Simulation summary

Calculations on the reaction HfI4 → HfI3* + I* on a-Si₃N₄ with 4.3 NH₂/nm² and 4.3 NH/nm² (1.16 nm² periodic slab, gas held at 10 Pa) with transition-state theory on rev-vdW-DF2//r2SCAN+rVV10 (remark: this method missed its lab check on sticking probabilities; includes a surface proton's move; its edge-sharing tetrahedra may be unusually reactive; one patch of a glass that a learned potential made; the product can fall back, so it assumes a further step that takes 1 s; the saddle may be that of another motion; the slab has a lower form; with estimated vibrations) yield a lg(r_net / s⁻¹) per site, competing pathways excluded, T = 150 °C of -7.8, a lg(r_net / s⁻¹) per site, competing pathways excluded, T = 250 °C of -4.0, a lg(r_net / s⁻¹) per site, competing pathways excluded, T = 350 °C of -2.0 and a lg(r_net / s⁻¹) per site, competing pathways excluded, T = 450 °C of -2.9.
Calculations on the reaction Hf(NMe2)4 → HfC8H24N4(H)* (in which the surface's O-H bond parts, with what it took from the surface in brackets; Hf(NMe2)4 = tetrakis(dimethylamido)hafnium) at a full inhibitor layer of 1,3-dimethylimidazol-2-ylidene (bound by IMe + H* → C5H9N2*; 0.8 per nm²) on amorphous HfO2 with 6.7 OH per nm² (1.19 nm² cell, gas at 10 Pa) with transition-state theory on rev-vdW-DF2//r2SCAN+rVV10 (remark: not checked against measurements; crowded by its periodic images; one patch of a glass that a learned potential made; other bonds change too; the product can fall back, so it assumes a further step that takes 1 s; with estimated vibrations) yield a lg(r_net / s⁻¹) per site, competing pathways excluded, T = 150 °C of 2.8, a lg(r_net / s⁻¹) per site, competing pathways excluded, T = 250 °C of -1.7 and a lg(r_net / s⁻¹) per site, competing pathways excluded, T = 350 °C of -4.7.
With transition-state theory on rev-vdW-DF2//r2SCAN+rVV10, we obtain for the reaction O-[C4H12NSi]* + HfCp2Me2 → O-Hf(C5H5)2Me* + [C4H12NSi]Me (HfCp2Me2 = bis(cyclopentadienyl)dimethylhafnium) at a full inhibitor layer of bis(dimethylamino)dimethylsilane (bound by SiMe2(NMe2)2 + H* → SiC4H12N* + C2H7N; 2.1 per nm²) on amorphous SiO₂ with 4.1×10¹⁴ OH/cm² (1.45 nm² periodic slab, gas held at 10 Pa) (remark: not checked against measurements; a higher saddle may lie on the way; from a constrained structure, not a true saddle; one patch of a glass that a learned potential made; the slab has a lower form; with estimated vibrations) a lg(r_net / s⁻¹) per site, competing pathways excluded, T = 150 °C of -28.3, a lg(r_net / s⁻¹) per site, competing pathways excluded, T = 250 °C of -23.4 and a lg(r_net / s⁻¹) per site, competing pathways excluded, T = 350 °C of -20.0.
With transition-state theory on rev-vdW-DF2//r2SCAN+rVV10, we obtain for the reaction HfCpCl3 → Hf(C5H5)Cl2* + Cl* (HfCpCl3 = trichloro(cyclopentadienyl)hafnium) at a full inhibitor layer of bis(dimethylamino)dimethylsilane (bound by SiMe2(NMe2)2 → SiC6H17N2* + ½ H2; 1.9 per nm²) on bare Ru(0001) (1.57 nm² cell, gas at 10 Pa) (remark: not checked against measurements; from a constrained structure, not a true saddle; the inhibitors move aside, over an unknown barrier; the top may be a constrained point on the way into the layer; with estimated vibrations) a lg(r_net / s⁻¹) per site, competing pathways excluded, T = 150 °C of -10.7, a lg(r_net / s⁻¹) per site, competing pathways excluded, T = 250 °C of -9.0 and a lg(r_net / s⁻¹) per site, competing pathways excluded, T = 350 °C of -8.1.